Simulation summary

According to r²SCAN, fcc Cu Σ11 (113)[1-10] symmetric tilt grain boundary containing Y solute (0.85 nm² per solute atom) (remark: this method missed its lab check) has a lowest segregation energy, referenced to a substitutional site in bulk Cu (negative values favour segregation) of -0.63 eV.